Simulation summary

| compound | case | functional | remark | result |
|---|---|---|---|---|
| hydroxylated monoclinic HfO2(001) (bridging OH density 7.6 nm⁻²) | band of the bend of OH bonded to two Hf (the highest in wavenumber of 4 such; one mode per cell) at the reacting site after the step O-H* + MoO2Cl2 → O-MoO2Cl* + HCl, cell area 1.1 nm² | DFT (PBEsol) | not checked against measurements; the product may have lower forms; rough, from few k-points | sum of the two in-plane components of the infrared intensity per cell 140 km/mol |
| bare GaSb(110) | etch step CH3F(g) → CH3 (on 1 Sb) + F (on 1 Ga) (CH3F breaking its C-F bond), 1.58 nm² cell | transition-state theory on rev-vdW-DF2//r²SCAN+rVV10 | not checked against measurements | log10 of the reaction rate per free site in s⁻¹ from the gas phase at 1 Torr and 25 °C -2.8; log10 of the reaction rate per free site in s⁻¹ from the gas phase at 1 Torr and 250 °C -0.8; log10 of the reaction rate per free site in s⁻¹ from the gas phase at 1 Torr and 600 °C 0.5; log10 of the rate constant in s⁻¹ for passage from the adsorbed state through the TS at 25 °C 2.3; log10 of the rate constant in s⁻¹ for passage from the adsorbed state through the TS at 250 °C 6.1; log10 of the rate constant in s⁻¹ for passage from the adsorbed state through the TS at 600 °C 8.1 |
| In2O3 in the amorphous phase | 15 O atoms (those within 4 Å of the defect) at an O vacancy holding one H (charge +1; as H on metal; the missing O was bonded to 4 In; nearest metals In at 2.3 Å, In at 2.4 Å, In at 2.5 Å, In at 2.5 Å and In at 3.0 Å) | r2SCAN meta-GGA | not checked against measurements; a learned potential made the glass; without the cell's charged background, about 0.2 eV higher per unit of positive charge | mean O 1s binding energy shift in the initial-state approximation, relative to the same atoms without the defect 0.09 eV |
| the reaction Al(N(CH3)2)3Cl* → Al(N(CH3)2)2Cl* + N(CH3)2* on Al-terminated D023-ZrAl3(110) | - | r²SCAN+rVV10//rev-vdW-DF2 | this method puts whole depositions too far uphill | reaction energy for separately adsorbed reactants and products -1.27 eV |